DFT results

Formula; Symmetry; Case; Method; Remark; Result; experimental value
MgSb2; P2_1/m; -; DFT (PBEsol); -; formation energy from the elements -0.1 eV/atom; -
pyrite-type NiS2; Pa-3; (001) facet, film thickness 11.0 Å; DFT (r2SCAN); doubtful: it includes the strain energy of another functional's geometry; surface energy per unit area 0.2 J/m²; -
MnAlGe; -; thin (100)-oriented layer, ca. 8 Å thick, outermost manganese exchanged for hafnium; RPBE; -; work function φ 3.0 eV; -
osbornite (TiN); -; (110) facet, film thickness 4.5 Å; DFT (LDA); -; work function φ 3.7 eV; TiN (Fm-3m): work function 3.75 eV
TaTi3Si4; Pmmm; -; DFT (r2SCAN); -; formation energy from the elements -0.4 eV/atom; -
CsSbF6; R-3; (11-20) facet, film thickness 3.8 Å; DFT (r2SCAN); -; surface energy per unit area 0.1 J/m²; -
InAlBN3; Cm; N-site Si (site 1 of 6), x_Si = 16.7%; revPBE; -; calculated energy gap between occupied and unoccupied states 0.000 eV; -
HfTaTe4; P2/m; 2D sheet, layer number N = 1; rev-vdW-DF2; -; work function φ 4.6 eV; -
Sc2GaAl3N6; C2/m; -; WC; -; calculated Eg 1.7 eV; -
2H-SnS2; -; 2D sheet, layer number N = 1; DFT (LDA); -; me* 0.36 m_e; -
Ga3Al2P5; R3m; (11-20) surface, 3.9 Å film; DFT (PBE); -; surface energy per unit area 0.6 J/m²; -
BiSbSTe2; -; neutral antisite Sb on the Te sublattice (next to 1 Bi and 2 Sb) in a sheet, 20-atom host supercell, chemical potentials taken from the elemental phases; optB86b-vdW; doubtful: it includes the strain energy of another functional's geometry; ΔEf 1.2 eV; -
Ge3Si3N8; Pm; neutral vacant Si site (site 1 of 3), 28-atom host supercell, chemical potentials taken from the elemental phases; PBE+D3(BJ); doubtful: it includes the strain energy of another functional's geometry; ΔEf 11.4 eV; -
ZnTiO3; Pna21; (010) surface, 5.1 Å film; DFT (PBE); -; electron affinity 3.5 eV; -
ScInAlN3; P3m1; neutral In-on-Al antisite, 24-atom cell, from the pure elements; PW91; doubtful: it includes the strain energy of another functional's geometry; ΔEf 3.5 eV; -
MgCd3S4; R3m; Mg-site Au, 1 of 4 replaced; MACE-MPA-0 (machine-learned potential); -; ΔE_sub 3.4 eV; -